First-principles data

an extra Pb atom in hydrogenated amorphous silicon nitride (SiN:H) with 20% H, mean over cells' lowest sites by DFT (r2SCAN) (remark: not checked against measurements; the glass is a bond-switching model; the guest binds to a flaw of the glass in some cells) -> (2+/0) transition level above the valence band 1.65 eV
clean Ni(111), ordered monolayer of the sulfonic acid C6H6O3S (R-SO3H → RSO3* + ½ H2, R = phenyl), molecules packed at 4.81 per nm², 2 to a cell by optB88-vdW on rev-vdW-DF2 geometries (remark: not checked against measurements; uncertain by about 0.2 μB) -> m_spin(coated FM slab) − m_spin(uncoated FM slab) 0.3 μB per molecule
ZB gallium arsenide, complex of a boron atom occupying a gallium lattice site and a gallium-on-arsenic antisite, global-minimum configuration found for each charge state by hybrid DFT (HSE06) -> charge-state -1 relaxation volume, Fermi level pinned to the valence band edge -17.9 Å^3, relaxation volume in charge state -1 with the Fermi level at the conduction band minimum -36.6 Å^3, lower bound over defect orientations of the formation energy change per unit tensile biaxial strain in the (001) plane, charge -1, Fermi level at VBM 65 meV/%, (dE_f/dε_∥)_max over orientations, (001) biaxial strain, tension positive, q = -1, EF = E_VBM 106 meV/%, strain sensitivity of the defect formation energy under [110] uniaxial tensile stress, signed minimum over orientations (q = -1, Fermi level at VBM) 26 meV/%, upper limit over orientations of the formation energy vs. tensile strain slope, uniaxial stress along [110], charge -1, Fermi energy at the valence band edge 75 meV/%
α-cristobalite SiO2(101) with 4.9 single silanols per nm², band of the skeletal bend at C bonded to three C and Hf (mixed with the C-C stretch of CH3 bonded to C; the higher in wavenumber of 2 such; 2 modes per cell) at the reacting site after the step O-H* + Hf(MeCp)2Me(OMe) → O-Hf(MeCp)Me(OMe)* + MeCpH, 1.6 nm² cell by DFT (PBEsol) (remark: not checked against measurements; the product may have lower forms) -> IR intensity per cell with the field normal to the surface 1.1 km/mol